tetragonal polymorph of Hf$_{0.5}$Zr$_{0.5}$O$_2$ (P42/nmc), polar-phase (001) in-plane lattice, ε$_∥$ = -2%, this phase in its lowest-energy epitaxial orientation, single quasirandom Hf$_{16}$Zr$_{16}$O$_{64}$ supercell | r²SCAN+rVV10 | effective coordination number (ECN) of Hf 6.5 | mean bond length of hafnium atoms 2.133 Å | effective coordination number (ECN) of Zr 6.6 | mean bond length of zirconium atoms 2.147 Å | effective coordination number (ECN) of O 3.3 | mean bond length of oxygen atoms 2.140 Å
Pca2₁ HfO$_2$, -2% biaxial strain in the (001) plane of the film | r²SCAN+rVV10 | effective coordination number (ECN) of Hf 6.8 | mean bond length of hafnium atoms 2.115 Å | effective coordination number (ECN) of O 3.4 | mean bond length of oxygen atoms 2.113 Å
non-polar orthorhombic (Pbcn) HfO2 with uncompensated vacancies on 6.25% of the O sites, unstrained Hf$_{32}$O$_{60}$ supercell | r²SCAN+rVV10 | effective coordination number (ECN) of Hf 5.5 | mean bond length of hafnium atoms 2.076 Å | effective coordination number (ECN) of O 2.9 | mean bond length of oxygen atoms 2.078 Å